Within LAK on r²SCAN geometries, an O atom (bonded to 2 In and 1 Ga; 2.46 Å from the defect) at interstitial H (charge -1; as H on metal; nearest metals Ga at 1.8 Å, In at 1.9 Å, Ga at 2.2 Å, Ga at 3.2 Å and Ga at 3.3 Å) in amorphous In-Ga-Zn oxide (In:Ga:Zn = 1:4:1) (remark: such values missed their lab check; a learned potential made the glass; usually not the lowest form at this charge; includes a lasting rearrangement of the glass) is found to have a ¹⁷O quadrupole coupling constant (C_Q) of 5.25 MHz.
An O atom (bonded to 3 In and 1 Zn; 3.85 Å from the defect) at an O vacancy with one H 2.1 Å away (charge -1; as H on metal; the missing O was bonded to 2 In and 1 Ga; the metals nearest to the vacant site are Ga at 1.5 Å, In at 1.7 Å, In at 2.3 Å, Ga at 3.8 Å and In at 3.9 Å) in amorphous In-Ga-Zn oxide (In:Ga:Zn = 2:1:1) was studied in HSE06 on r²SCAN geometries (remark: such values missed their lab check; a learned potential made the glass; metals trap two of the electrons, and in HSE06 such forms are almost never as stable as charge +1), where its ¹⁷O quadrupole coupling constant (C_Q) equals -1.90 MHz.
An O atom (bonded to 1 In, 1 Ga and 2 Zn; 2.51 Å from the defect) at an O vacancy holding one H (charge -1; as H on metal; the missing O was bonded to 1 In, 1 Ga and 2 Zn; nearest metals Zn at 1.6 Å, Zn at 1.8 Å, Ga at 2.2 Å, In at 2.3 Å and Zn at 2.6 Å) in amorphous 1:3:6 indium-gallium-zinc oxide was studied in HSE06 on r²SCAN geometries (remark: such values missed their lab check; a learned potential made the glass; it may ionize in a larger cell; metals trap two of the electrons, and in HSE06 such forms are almost never as stable as charge +1), where its ¹⁷O quadrupole coupling constant (C_Q) equals 2.96 MHz.
An O atom (bonded to 2 Ga and 1 Zn; 2.07 Å from the defect) at interstitial H (charge +1; as a hydroxyl; nearest metals Ga at 2.5 Å, Ga at 2.6 Å, Ga at 2.7 Å, Zn at 2.9 Å and Ga at 2.9 Å) in amorphous Ga-Zn-O with Ga:Zn = 2:1 was studied in HSE06 on r²SCAN geometries (remark: such values missed their lab check; a learned potential made the glass; includes a lasting rearrangement of the glass), where its ¹⁷O quadrupole coupling constant (C_Q) equals 4.96 MHz.
Within DFT-r2SCAN, an O atom (bonded to 2 In and 2 Ga at 1.84 to 2.50 Å) in amorphous 4:1:1 indium-gallium-zinc oxide (defect-free, quenched sample 6) (remark: such values missed their lab check; a learned potential made the glass; the sign means little, as η is near 1) is found to have a ¹⁷O quadrupole coupling constant (C_Q) of 3.60 MHz and an electric-field-gradient (EFG) asymmetry η of 0.94.
An O atom (bonded to 3 In and 1 Ga; 1.79 Å from the defect) at an O vacancy (charge +2; the missing O was bonded to 4 In; nearest metals In at 2.1 Å, In at 2.2 Å, In at 2.4 Å, In at 2.7 Å and In at 3.2 Å) in amorphous In-Ga-O with In:Ga = 2:1 was studied in DFT-r2SCAN (remark: such values missed their lab check; a learned potential made the glass), where its ¹⁷O quadrupole coupling constant (C_Q) equals 2.21 MHz and its electric-field-gradient (EFG) asymmetry η equals 0.13.
An O atom (bonded to 2 In, 1 Ga and 1 Zn; 3.40 Å from the defect) at an O vacancy (charge 0; the missing O was bonded to 3 In and 1 Zn; nearest metals In at 1.7 Å, Zn at 1.9 Å, In at 2.5 Å, In at 2.6 Å and In at 3.2 Å) in amorphous 2:1:3 indium-gallium-zinc oxide was studied in DFT-r2SCAN (remark: such values missed their lab check; a learned potential made the glass; includes a lasting rearrangement of the glass), where its ¹⁷O quadrupole coupling constant (C_Q) equals -2.52 MHz and its electric-field-gradient (EFG) asymmetry η equals 0.66.
An O atom (bonded to 2 In, 1 Ga and 1 Zn at 1.89 to 2.33 Å) in amorphous 2:3:1 indium-gallium-zinc oxide (defect-free, quenched sample 3) was studied in HSE06 on r²SCAN geometries (remark: such values missed their lab check; a learned potential made the glass), where its ¹⁷O quadrupole coupling constant (C_Q) equals 3.14 MHz.
Within DFT-r2SCAN, an O atom (bonded to 3 Ga; 3.12 Å from the defect) at an O vacancy (charge 0; the missing O was bonded to 3 Ga and 1 Zn; nearest metals Ga at 1.6 Å, Ga at 1.8 Å, Ga at 2.1 Å, Zn at 2.7 Å and Ga at 3.5 Å) in amorphous Ga-Zn-O with Ga:Zn = 5:1 (remark: such values missed their lab check; a learned potential made the glass) is found to have a ¹⁷O quadrupole coupling constant (C_Q) of 5.36 MHz and an electric-field-gradient (EFG) asymmetry η of 0.16.
Within DFT-r2SCAN, an O atom (bonded to 2 In and 1 Ga at 1.85 to 2.18 Å) in amorphous 1:2:1 indium-gallium-zinc oxide (defect-free, quenched sample 5) (remark: such values missed their lab check; a learned potential made the glass) is found to have a ¹⁷O quadrupole coupling constant (C_Q) of 2.73 MHz and an electric-field-gradient (EFG) asymmetry η of 0.72.
Within HSE06 on r²SCAN geometries, an O atom (bonded to 1 Ga and 2 Zn; 3.88 Å from the defect) at an O vacancy with one H 2.7 Å away (charge -1; as H on metal; the missing O was bonded to 1 In and 3 Zn; the metals nearest to the vacant site are In at 1.4 Å, Zn at 2.2 Å, Zn at 2.4 Å, Zn at 3.0 Å and In at 3.2 Å) in amorphous InGaZnO4 (a-InGaZnO4) (remark: such values missed their lab check; a learned potential made the glass; metals trap two of the electrons, and in HSE06 such forms are almost never as stable as charge +1; includes a lasting rearrangement of the glass) is found to have a ¹⁷O quadrupole coupling constant (C_Q) of 4.93 MHz.
Within DFT-r2SCAN, an O atom (bonded to 3 In and 1 Ga at 1.87 to 2.17 Å) in amorphous In-Ga oxide (In:Ga = 3:1) (defect-free, quenched sample 5) (remark: such values missed their lab check; a learned potential made the glass) is found to have a ¹⁷O quadrupole coupling constant (C_Q) of 1.93 MHz and an electric-field-gradient (EFG) asymmetry η of 0.64.
Within DFT-r2SCAN, an O atom (bonded to 1 In and 3 Zn; 2.70 Å from the defect) at an O vacancy with one H 3.9 Å away (charge -1; as H on metal; the missing O was bonded to 1 In and 3 Zn; the metals nearest to the vacant site are In at 1.7 Å, Zn at 1.8 Å, In at 2.4 Å, In at 2.5 Å and Zn at 3.2 Å) in amorphous In-Zn-O with In:Zn = 1:2 (remark: such values missed their lab check; a learned potential made the glass; it may ionize in a larger cell; metals trap two of the electrons, and in HSE06 such forms are almost never as stable as charge +1; includes a lasting rearrangement of the glass) is found to have a ¹⁷O quadrupole coupling constant (C_Q) of -1.97 MHz and an electric-field-gradient (EFG) asymmetry η of 0.68.
An O atom (neighbours Ga at 1.83 Å (which has 5 O), Ga at 2.00 Å (5 O), In at 2.08 Å (6 O); 2.41 Å from the defect) at interstitial H (charge -1; as H on metal; nearest metals Ga at 1.5 Å, Ga at 2.7 Å, Ga at 2.8 Å, Ga at 2.9 Å and Ga at 3.1 Å) in amorphous In-Ga-O with In:Ga = 1:5 was studied in HSE06 on r²SCAN geometries (remark: such values missed their lab check; a learned potential made the glass; usually not the lowest form at this charge), where its ¹⁷O quadrupole coupling constant (C_Q) equals 6.40 MHz and its electric-field-gradient (EFG) asymmetry η equals 0.23.
An O atom (bonded to 1 Ga and 3 Zn; 3.90 Å from the defect) at interstitial H (charge -1; as a hydroxyl; nearest metals Zn at 2.5 Å, Ga at 2.5 Å, Zn at 2.6 Å, Zn at 2.7 Å and Zn at 3.0 Å) in amorphous Ga-Zn-O with Ga:Zn = 1:2 was studied in DFT-r2SCAN (remark: such values missed their lab check; a learned potential made the glass; metals trap two of the electrons, and in HSE06 such forms are almost never as stable as charge +1; includes a lasting rearrangement of the glass), where its ¹⁷O quadrupole coupling constant (C_Q) equals 3.29 MHz and its electric-field-gradient (EFG) asymmetry η equals 0.39.
Within LAK on r²SCAN geometries, an O atom (bonded to 3 In; 1.57 Å from the defect) at interstitial H (charge -1; as a hydroxyl; nearest metals Ga at 2.3 Å, In at 2.5 Å, Ga at 2.5 Å, In at 2.6 Å and In at 2.9 Å) in amorphous 3:2:1 indium-gallium-zinc oxide (remark: such values missed their lab check; a learned potential made the glass; metals trap two of the electrons, and in HSE06 such forms are almost never as stable as charge +1; includes a lasting rearrangement of the glass) is found to have a ¹⁷O quadrupole coupling constant (C_Q) of 3.49 MHz.
Within DFT-r2SCAN, an O atom (bonded to 3 In; 3.56 Å from the defect) at interstitial H (charge -1; as a hydroxyl; nearest metals Ga at 2.3 Å, In at 2.6 Å, In at 2.7 Å, Ga at 2.7 Å and Ga at 2.7 Å) in amorphous In-Ga-O with In:Ga = 1:1 (remark: such values missed their lab check; a learned potential made the glass; metals trap two of the electrons, and in HSE06 such forms are almost never as stable as charge +1; includes a lasting rearrangement of the glass; the sign means little, as η is near 1) is found to have a ¹⁷O quadrupole coupling constant (C_Q) of -3.54 MHz and an electric-field-gradient (EFG) asymmetry η of 0.92.
Within HSE06 on r²SCAN geometries, an O atom (bonded to 2 In and 2 Zn; 3.31 Å from the defect) at interstitial H (charge -1; as a hydroxyl; nearest metals Zn at 2.4 Å, Zn at 2.5 Å, Zn at 2.7 Å, Zn at 2.8 Å and In at 2.8 Å) in amorphous In-Zn-O with In:Zn = 1:5 (remark: such values missed their lab check; a learned potential made the glass; it may ionize in a larger cell; metals trap two of the electrons, and in HSE06 such forms are almost never as stable as charge +1; includes a lasting rearrangement of the glass) is found to have a ¹⁷O quadrupole coupling constant (C_Q) of 1.88 MHz.
An O atom (bonded to 4 Zn; 2.95 Å from the defect) at an O vacancy holding one H (charge -1; as H on metal; the missing O was bonded to 2 In and 2 Zn; nearest metals Zn at 1.9 Å, In at 1.9 Å, Zn at 2.1 Å, In at 2.4 Å and Zn at 2.7 Å) in amorphous In-Zn-O with In:Zn = 1:3 was studied in HSE06 on r²SCAN geometries (remark: such values missed their lab check; a learned potential made the glass; it may ionize in a larger cell; metals trap two of the electrons, and in HSE06 such forms are almost never as stable as charge +1), where its ¹⁷O quadrupole coupling constant (C_Q) equals 2.76 MHz.
An O atom (bonded to 4 In; to 3 In without the defect; 2.72 Å from the defect) at an O vacancy (charge 0; the missing O was bonded to 3 In; nearest metals In at 1.9 Å, In at 2.0 Å, In at 2.3 Å, In at 2.5 Å and In at 3.4 Å) in amorphous In2O3 was studied in DFT-r2SCAN (remark: such values missed their lab check; a learned potential made the glass; it may ionize in a larger cell; includes a lasting rearrangement of the glass), where its ¹⁷O quadrupole coupling constant (C_Q) equals 4.01 MHz and its electric-field-gradient (EFG) asymmetry η equals 0.39.
Within LAK on r²SCAN geometries, an O atom (bonded to 3 Ga; 3.55 Å from the defect) at interstitial H (charge -1; as a hydroxyl; nearest metals Ga at 2.4 Å, Ga at 2.4 Å, Ga at 2.6 Å, Ga at 2.6 Å and Ga at 2.6 Å) in amorphous Ga2O3 (a-Ga2O3) (remark: such values missed their lab check; a learned potential made the glass; metals trap two of the electrons; includes a lasting rearrangement of the glass) is found to have a ¹⁷O quadrupole coupling constant (C_Q) of 4.59 MHz.
An O atom (bonded to 4 In at 2.08 to 2.37 Å) in amorphous In-Zn oxide (In:Zn = 5:1) (defect-free, quenched sample 4) was studied in DFT-r2SCAN (remark: such values missed their lab check; a learned potential made the glass), where its ¹⁷O quadrupole coupling constant (C_Q) equals 3.30 MHz and its electric-field-gradient (EFG) asymmetry η equals 0.65.
An O atom (neighbours In at 2.11 Å (which has 5 O), In at 2.13 Å (5 O), In at 2.14 Å (5 O), Zn at 2.29 Å (3 O); 3.41 Å from the defect) at an O vacancy holding one H (charge -1; as H on metal; the missing O was bonded to 4 In; nearest metals In at 1.7 Å, In at 2.4 Å, In at 2.5 Å, In at 2.5 Å and Zn at 2.8 Å) in amorphous In-Zn oxide (In:Zn = 2:1) was studied in LAK on r²SCAN geometries (remark: such values missed their lab check; a learned potential made the glass; it may ionize in a larger cell; metals trap two of the electrons, and in HSE06 such forms are almost never as stable as charge +1; includes a lasting rearrangement of the glass), where its ¹⁷O quadrupole coupling constant (C_Q) equals 3.12 MHz and its electric-field-gradient (EFG) asymmetry η equals 0.70.
An O atom (bonded to 1 Ga and 3 Zn; 3.88 Å from the defect) at interstitial H (charge -1; as a hydroxyl; nearest metals Zn at 2.3 Å, Zn at 2.3 Å, Zn at 2.4 Å, Zn at 2.4 Å and Zn at 2.5 Å) in amorphous Ga-Zn-O with Ga:Zn = 1:5 was studied in HSE06 on r²SCAN geometries (remark: such values missed their lab check; a learned potential made the glass; it may ionize in a larger cell; metals trap two of the electrons, and in HSE06 such forms are almost never as stable as charge +1; includes a lasting rearrangement of the glass), where its ¹⁷O quadrupole coupling constant (C_Q) equals -2.69 MHz.
An O atom (bonded to 1 In and 3 Zn; 3.72 Å from the defect) at interstitial H (charge +1; as a hydroxyl; nearest metals Zn at 2.4 Å, Ga at 2.4 Å, In at 2.4 Å, In at 2.5 Å and Zn at 2.6 Å) in amorphous 5:1:3 indium-gallium-zinc oxide was studied in DFT-r2SCAN (remark: such values missed their lab check; a learned potential made the glass), where its ¹⁷O quadrupole coupling constant (C_Q) equals 2.35 MHz and its electric-field-gradient (EFG) asymmetry η equals 0.16.
Within LAK on r²SCAN geometries, an O atom (bonded to 1 In, 1 Ga and 1 Zn; 3.67 Å from the defect) at interstitial H (charge +1; as a hydroxyl; nearest metals In at 2.6 Å, Zn at 2.7 Å, In at 2.7 Å, Ga at 2.7 Å and In at 3.0 Å) in amorphous 2:1:2 indium-gallium-zinc oxide (remark: such values missed their lab check; a learned potential made the glass) is found to have a ¹⁷O quadrupole coupling constant (C_Q) of 5.04 MHz.
An O atom (neighbours In at 2.09 Å (which has 6 O), In at 2.12 Å (5 O), In at 2.23 Å (5 O), In at 2.53 Å (5 O); 2.55 Å from the defect) at interstitial H (charge -1; as H on metal; nearest metals In at 1.8 Å, In at 2.0 Å, Ga at 3.2 Å, Zn at 3.3 Å and Ga at 3.5 Å) in amorphous 3:1:1 indium-gallium-zinc oxide was studied in LAK on r²SCAN geometries (remark: such values missed their lab check; a learned potential made the glass; usually not the lowest form at this charge), where its ¹⁷O quadrupole coupling constant (C_Q) equals 2.19 MHz and its electric-field-gradient (EFG) asymmetry η equals 0.34.